[r2SCAN] Ca2NH [P-3m1]: density = 2.421 g/cm³, mean distance to the nearest neighbour = 2.470 Å, lattice constant a = 3.500 Å, lattice constant c = 6.153 Å, mean distance from the Ca site to its 6 nearest neighbours = 2.548 Å
[PET-MAD-S 1.6 (machine-learned potential)] AlGaBP3 [P3m1]: lowest optical phonon at the zone centre (negative if imaginary) = 91.66 cm⁻¹, mean lattice thermal conductivity at 300 K = 35.16 W/(m K), lattice thermal conductivity across the c axis at 300 K = 38.29 W/(m K), lattice thermal conductivity along the c axis at 300 K = 28.89 W/(m K), mean lattice thermal conductivity at 300 K with a single isotope of each element = 36.22 W/(m K)
[r2SCAN+rVV10] zinc blende BeSe, biaxial ε_∥ = +1%, (001) plane: energy relative to the unstrained cell = 1.468 meV/atom, mean in-plane stress, positive in tension = 1.410 GPa
[r2SCAN] ordered SrSe0.25Te0.75 [Cmmm]: volume = 36.0 Å³ per atom